Co substituting for Al at the Σ3 (112)[1-10] symmetric tilt grain boundary in CsCl-type IrAl, substituting on the most compressed Al site, one solute atom per 0.88 nm²
functional: r²SCAN
remark: not checked against measurements
segregation energy from a substitutional site in bulk IrAl (negative if bound): 0.25 eV

solid Mg(C7H19Si2)2(C4H10O) (C7H19Si2 has SMILES C[Si](C)(C)[CH-][Si](C)(C)C, C4H10O has SMILES CCOCC), molecular crystal, space group C2221, 2 formula units per primitive cell
functional: rev-vdW-DF2
remark: this method missed its lab check on differences between like compounds; this functional's sublimation energies depend on the pseudopotentials
static sublimation energy (no vibrations): 155.9 kJ/mol
sublimation enthalpy at 298 K (estimated as the static energy minus 2RT): 150.9 kJ/mol
energy to separate the crystal into unrelaxed molecules: 158.9 kJ/mol
energy change of a free molecule on relaxing from its shape in the crystal: -3.0 kJ/mol

clean W(110) single-crystal surface, ordered monolayer of the sulfonic acid C18H38O3S (R-SO3H → RSO3* + ½ H2, R = octadecyl), molecules packed at 4.72 per nm², 1 to a cell
functional: rev-vdW-DF2
number of gauche bonds in the tails: 0 per cell
mean number of bonds to the surface: 3 per molecule
mean bond length from the molecule's O to the surface's W: 2.24 Å

ordinary-density a-SiO2 constructed with a bond-switching algorithm, reaction Si-O + HBr → Si-Br + H-O of one molecule with one Si-O bond, attack at the Si of one SiO4 unit, 1.61 Å bond taken as typical, leaving O shared by 2 Si with a bridging angle of 146°
functional: rev-vdW-DF2 on r2SCAN+rVV10 geometries
remark: the same calculation in r2SCAN+rVV10 missed its lab check on reaction energies; the glass is a bond-switching model; the attacked bond doesn't fully break
reaction energy (from the free gas and the empty glass, negative if favourable): 1.49 eV

decomposition of adsorbed MoBr4 to adsorbed MoBr3 and adsorbed Br on silicon-terminated Mo3Si(110) with 8.9 preadsorbed silicon atoms per square nanometer, in-plane cell area 1.35 nm²
functional: optB88-vdW//rev-vdW-DF2
remark: the same calculation in rev-vdW-DF2 missed its lab check on clean surfaces' barriers; an adsorbed state may be short-lived; the saddle has no imaginary mode on a rigid slab
activation barrier from the adsorbed reactant: 0.00 eV

CH3CH2I(ad) → CH2CH2I(ad) + H(ad) on EtCp/Rh(111) (EtCp precoverage 1.9 × 10¹⁴ cm⁻²), in-plane cell area 1.57 nm²
functional: harmonic transition-state theory on RPBE//rev-vdW-DF2
remark: the barrier may be too high, as the path starts above the reactants' lowest state; only an estimate, as no saddle converged; may be too fast, as any rise to the separated fragments isn't counted; a reactant or product has no intact minimum; further bonds break past the saddle
log10 of the forward rate constant in s⁻¹ (200 °C): -3.1
log10 of the forward rate constant in s⁻¹ (300 °C): -0.4
log10 of the forward rate constant in s⁻¹ (400 °C): 1.5

polar o-phase (Pca21) Hf0.5Zr0.5O2 (111) layer between two grounded Pt (111) contacts, 6 cation planes thick, ordered alloy, fcc Pt strained to fit the film, abrupt single-domain model, polarization counted from cubic fluorite, with 1 O added for each outermost cation at its top interface, polarized toward the top interface
functional: PBEsol on r2SCAN+rVV10 geometries
remark: not checked against measurements; an electrode reconstructed
out-of-plane electric field in the film (negative if it opposes the polarization): 4.4 MV/cm

first transition state in the aqueous cleavage of the Ge-H bond of Ge(SiH3)3-H (a cluster model of SiGe) by NH2O⁻, 3 further explicit waters, etchant at 1 mol/L, associative path; at this point: Ge-O forms
functional: B3LYP-D4/C-PCM
Ge-H distance (bond to the leaving group): 1.545 Å
magnitude of the imaginary frequency: 52 cm-1
Ge-O distance (forming bond): 2.586 Å
angle between the forming bond and the bond to the leaving group: 74 degrees